Simulation summary

graphite(0001), one impact of a neutral 5 eV Ar atom, incident at 60° from the normal, on a line that passes 1.42 Å from C at the top and 1.17 Å from C at the top, slab at 0 K by r2SCAN molecular dynamics (remark: one trajectory, not a mean) → Ar projectile depth at deepest penetration (from the topmost host atom, positive downward) -2.25 Å, minimum projectile–C distance along the trajectory 2.58 Å